Formula & Space group & System & Method & Remark & Result \\
\hline
InMe3 adsorbed on bare θ-TaN(0001), ending in Ta & - & coverage 1.12 per nm², reacted: split into InCH3 (on Ta), CH2 (on Ta), H (on Ta) and CH3 (on Ta), 2 In-C and 1 C-H bonds opened & r2SCAN+rVV10 & this method missed its lab check; the surface is metastable, as it has a lower form; other products may be lower & reactive chemisorption energy, gas-phase reference (negative = exothermic) -7.73 eV \\
gas-phase dissociation ZnH(hmds) → Zn(hmds) + H & - & hmds: bis(trimethylsilyl)amido & ωB97M-V//ωB97X-D3(BJ) & not checked against measurements & bond strength (BDE, 0 K) 3.52 eV \\
interstitial O in amorphous In2O3 & - & mean over sites & HSE06 & a learned potential made the glass; not checked against measurements, and a related check on crystals missed; the RPA puts such levels lower in energy & transition level (0/2-) below Ec 0.47 eV \\
reaction Ru(Me-amd)2* + H* → Ru(Me-amd)* + HMe-amd* on Ru(10-15) & - & HMe-amd: N,N'-dimethylacetamidine, Me-amd: N,N'-dimethylacetamidinate & RPBE//rev-vdW-DF2 & the barrier may be far too high, as the path may not begin at the reactant's lowest pose & reaction barrier referenced to the separately adsorbed reactants 1.36 eV \\
gas-phase reaction HfCl4 + cyclo[OSiH2OSiH2OSiH2OSiH2] → Hf(OSiH2OSiH2OSiH2OSiH2Cl)Cl3 & - & second reactant: a molecular model of a siloxane ring of four Si; surface modeled: silica & PW6B95-D3(BJ)//ωB97X-D3(BJ) & not checked against measurements; another of the model's groups binds in the highest saddle, which may lie too low & enthalpy of activation at 298 K (singlet pathway, from separated reactants) 12.0 kJ/mol \\
gas-phase reaction Hf(NMe2)3(NEtMe) → Hf(NHMe)(NMe2)3 + C2H4 & - & - & CCSD(T)//PBE0-D3(BJ) & not checked against measurements & enthalpy of activation at 298 K (one step) 276.0 kJ/mol \\
amorphous InGaZnO4 with a low mass density of 5.53 g cm⁻³ & - & O atom (bonded to 1 In, 1 Ga and 1 Zn; 3.24 Å from the defect) at an O vacancy (charge +2; the missing O was bonded to 2 In and 1 Ga; nearest metals In at 2.5 Å, Ga at 3.0 Å, In at 3.0 Å, Zn at 3.1 Å and In at 3.3 Å) & HSE06 on r2SCAN geometries & such values missed their lab check; a learned potential made the glass & ¹⁷O quadrupole coupling C_Q (eQV_zz/h) 4.64 MHz \\
Pt(111)/w-Al0.67Sc0.33N(0001)/Pt(111) capacitor in short circuit & - & 8 cation planes thick, ordered alloy with zigzag chains of the rarer cation, fcc Pt strained to fit the film, abrupt single-domain model, with 2/3 N added for each outermost cation at its top interface & TASK on r2SCAN+rVV10 geometries & not checked against measurements; an electrode reconstructed; such voltages were far off in lab checks, mostly with the wrong sign & built-in potential at zero displacement field (top minus bottom electron barrier) 0.31 V \\
Rh2Si(111) slab & Pnma, #62 & outer planes as cut: Si/Rh/Rh/Rh at depths of 0.0/0.6/0.8/1.0 Å, axes: 5.5 × 3.9 × 7.4 Å & r2SCAN+rVV10//rev-vdW-DF2 & not checked against measurements & surface formation energy (at mid-range chemical potentials) 3.0 J/m2 \\
gaseous CH3CH(CH3)NCH2 & - & 10 Pa in 100 Pa of N2 & unimolecular rate theory on PBE0-D3(BJ) & the same calculation in ωB97M-V missed its lab check on main-group rates; faster routes may be missing & common logarithm of the upper bound to the total one-step unimolecular thermal decomposition rate in s⁻¹ at 100 °C -20.9; common logarithm of the upper bound to the total one-step unimolecular thermal decomposition rate in s⁻¹ at 200 °C -12.3; common logarithm of the upper bound to the total one-step unimolecular thermal decomposition rate in s⁻¹ at 300 °C -6.7; common logarithm of the upper bound to the total one-step unimolecular thermal decomposition rate in s⁻¹ at 400 °C -2.8; minimum possible temperature for the overall single-step unimolecular decomposition rate to reach 0.01 s⁻¹ 425 °C \\
reaction CH3C(O)OOH + Ge(OH)3(SnH3) → CH3COOH + Ge(OH)3(OSnH3) in aqueous solution & - & purely implicit solvation in pure water, undissociated molecules at 1 M & ωB97M-V/C-PCM//B3LYP-D4 & checked against only a few measurements & change in Gibbs energy on reaction at 25 °C -358.0 kJ/mol \\
reaction Rh(cod)* → Rh* + cod* on Rh(211) & - & cod: 1,5-cyclooctadiene & harmonic transition-state theory on optB88-vdW//rev-vdW-DF2 & the same calculation in rev-vdW-DF2 missed its lab check on barriers; DFT didn't follow the whole path & lg(k_fwd/s⁻¹) at 200 °C -2.6; lg(k_fwd/s⁻¹) at 300 °C 0.0; lg(k_fwd/s⁻¹) at 400 °C 1.8; 300 °C reverse rate constant per site at unit coverages, log10(k/s⁻¹) 1.8 \\
dissociation of adsorbed SiClN(CH3)2 into adsorbed SiN(CH3)2 and Cl on the Ni/Si-terminated NiSi(111) surface & - & - & harmonic transition-state theory on rev-vdW-DF2 & this method missed its lab check on barriers & 300 °C reverse rate constant per site at unit coverages, log10(k/s⁻¹) 4.2 \\
host-network oxygen near the interface of a-InGaZn4O7 covered by a-HfO2 & - & 5.4 Å into the amorphous HfO2 from interface 1, total charge +1, reaction: O-H → H on another O, sought towards the channel's middle & r2SCAN + transition-state theory with a kT/h prefactor & one path at one site in one model; not checked against measurements & log10 kr (s⁻¹, ZPE-corrected, T = 125 °C) 5.2; log10 kr (s⁻¹, ZPE-corrected, T = 400 °C) 8.6 \\
Cu2O & Pn-3m, #224 & Si interstitial (Si_i) & r²SCAN & - & closest silicon–oxygen distance, charge state +2 1.71 Å; closest silicon–oxygen distance, charge state +1 1.72 Å; closest silicon–oxygen distance, charge state 0 1.67 Å; closest silicon–oxygen distance, charge state -1 1.68 Å \\
amorphous In-Ga-Zn oxide (In:Ga:Zn = 4:1:1) & - & O atom (bonded to 2 In, 1 Ga and 1 Zn at 1.99 to 2.23 Å), defect-free, quenched sample 4 & HSE06 on r2SCAN geometries & such values missed their lab check; a learned potential made the glass & ¹⁷O quadrupole coupling C_Q (eQV_zz/h) 3.07 MHz \\
bare, unpassivated (100) TiN & - & surface Ti atom (bonded to 5 N, and to N of the adsorbate; 0.2 Å above the adsorbate-free surface's top heavy atom) beside intact adsorbed NH2, coverage 0.86 × 10¹⁴ cm⁻² & PBEsol ΔSCF on r2SCAN+rVV10 geometries & its lab check passed, but had no case like this & Ti 2p3/2 relative binding energy (substrate line set to zero) 0.53 eV \\
amorphous HfO2 & - & one N2 molecule, at one cell's lowest site, centred 2.18 Å from the nearest atom of the undisturbed glass, closest contact N to O 2.34 Å & PBE0-D3(BJ) on r2SCAN+rVV10 geometries & not checked against measurements; a learned potential made the glass; for the intact gas, which may also react with the glass & ΔE_sol (free gas → dissolved state, negative if exothermic) 1.51 eV \\
4H-SiC & P63mc & Cr on Si's site, 4H polytype, charge +1, spin 1/2, on the hexagonal site of Si, about C1 symmetry, nucleus: Si with 4 C at 1.88 to 1.90 Å, 3.1 Å from the atom with the most spin, mean of 2 alike & HSE06 & the isotropic part lacks core polarization & ²⁹Si isotropic hyperfine coupling constant -28.0 MHz; axial component b of the ²⁹Si hyperfine tensor (A∥ = a + 2b) -2.09 MHz \\
Ti(NMe2)4 adsorbed on bare Ir(111) & - & molecularly adsorbed at 0.98 per nm² & r2SCAN+rVV10 & - & net charge of the adsorbed species by Bader partitioning 0.29 e; adsorbate-induced work-function shift, Δφ -2.22 eV \\
amorphous In-Zn oxide (In:Zn = 1:5) & - & In atom (neighbours O at 2.04, 2.10, 2.17 and 2.33 Å; H at 1.80 and 2.35 Å; nearest metal Zn at 2.98 Å; 1.8 Å from the defect) at an O vacancy holding two H (charge 0; as two H on metals; the missing O was bonded to 3 In; nearest metals In at 2.0 Å, In at 2.3 Å, In at 2.8 Å, Zn at 3.5 Å and Zn at 3.6 Å) & r²SCAN & not checked against measurements; a learned potential made the glass; with the core hole its sign may differ & In 1s XPS binding energy shift (initial-state approximation) referenced to the mean of all In sites in the defect-free film 0.18 eV; In 1s binding energy shift without final-state effects, relative to the same atom in the absence of the defect 0.13 eV \\
gaseous AlMe2(GeH3) & - & name: (germyl)dimethylaluminium & ωB97X-D3(BJ) & - & zero-point energy EZP 2.564 eV \\
ZnO(10-10) (wurtzite, P6_3mc, bare surface) & - & reaction ZnCl2* + DME(g) → ZnCl2(DME)* (DME = 1,2-dimethoxyethane) at a top Zn atom (originally bonded to 3 O), periodic surface cell, 1.34 nm² in area & r2SCAN+rVV10 & not checked against measurements; a state may be metastable & reaction energy for uptake of the ligand -1.34 eV \\
SiClF* → SiCl* + F* on the Si-terminated Mo5Si3(110) surface & - & - & r2SCAN+rVV10//rev-vdW-DF2 & not checked against measurements & surface reaction energy ΔE, each adsorbate in its own cell 0.38 eV \\